Calculated properties

- Ba2P in Fd-3m, (110) surface, 11.6 Å film: LDA work function 2.40 eV
- ZrHfCSb in P-3m1, trigonal, (11-20)-oriented surface, slab thickness = 5.1 Å: HSE06 work function 3.88 eV
- Ta5Si3 in Fmmm, orthorhombic, cadmium on the silicon site (Cd_Si) (10-fold site), 1 out of 12: HSE06 substitution energy 2.56 eV
- Ag3AsO4 in P-43n, cubic, titanium on the arsenic site (Ti_As), 1 out of 4: HSE06 substitution energy -2.79 eV